Simulation summary

harmonic transition-state theory on rev-vdW-DF2 predicts that the elementary step N2H4* → NH2NH* + H* on F-covered Ir(111) with 13.6 preadsorbed F atoms per nm² (cell cross-section 1.03 nm^2) (remark: this method missed its lab check on clean surfaces' barriers) has a log10 of the forward rate constant in s⁻¹ (200 °C) of -9.6, a log10 of the forward rate constant in s⁻¹ (300 °C) of -5.5, a log10 of the forward rate constant in s⁻¹ (400 °C) of -2.7 and a log10 of the backward rate constant in s⁻¹ (300 °C, per site at unit coverages) of 3.0.
r2SCAN gives V_O near the SiO2/Si0.75Ge0.25(001) interface, Si0.75Ge0.25 strained to Si (0.1 Å into the amorphous SiO2 from interface 1, total charge 0, reaction: Si-Si + H2O → Si-OH + H-Si) (remark: one path at one site in one model; only H's modes are counted, with one too many at the saddle; not checked against measurements) a zero-point correction to the forward barrier (with hydrogen) of -0.124 eV, a zero-point correction to the forward barrier (with deuterium) of -0.088 eV, a zero-point correction to the reverse barrier (with hydrogen) of -0.044 eV, a zero-point correction to the reverse barrier (with deuterium) of -0.031 eV, a zero-point correction to the reaction energy (with hydrogen) of -0.080 eV and a zero-point correction to the reaction energy (with deuterium) of -0.057 eV.
r2SCAN + defect scattering theory predicts that an oxygen interstitial defect in Rh2Si (Pnma) (remark: not checked against measurements) has a residual resistivity in the dilute limit (averaged over directions) of 50.0 μΩ cm per at.%, a residual resistivity in the dilute limit (along a) of 50.6 μΩ cm per at.%, a residual resistivity in the dilute limit (along b) of 56.4 μΩ cm per at.% and a residual resistivity in the dilute limit (along c) of 42.8 μΩ cm per at.%.
ωB97M-V//ωB97X-D3(BJ) gives the gas-phase dissociation CuEt⁻ → Cu⁻ + C2H5 (remark: not checked against measurements) a dissociation energy at 0 K of 1.41 eV.